Simulation summary

Crystal	Space group	Case	Method	Result
C	Fd-3m	Cl on C's site, charge -2, spin 1/2, about Cs symmetry, nucleus: C with 4 C at 1.53 to 1.55 Å, 2.35 Å from the atom with the most spin	PBEsol on HSE06 geometries	¹³C isotropic hyperfine parameter a_iso 17.1 MHz; dipolar part of the ¹³C hyperfine interaction, (A∥ − A_iso)/2 1.04 MHz; net unpaired spin inside the atomic Voronoi polyhedron 0.015 electrons
4H-SiC	P63mc	Cl on C's site next to a vacancy of Si, 4H polytype, charge 0, spin 1/2, on the hexagonal site of C and the quasi-cubic site of Si, about C1 symmetry, nucleus: C with 3 Si at 1.83 to 1.84 Å, with the most spin	hybrid DFT (HSE06)	¹³C isotropic hyperfine parameter a_iso 99.2 MHz; dipolar part of the ¹³C hyperfine interaction, (A∥ − A_iso)/2 55.9 MHz; net unpaired spin inside the atomic Voronoi polyhedron 0.639 electrons; atomic s spin population ρ_s (PAW sphere) 0.025 electrons; integrated p spin density inside the atomic PAW sphere 0.317 electrons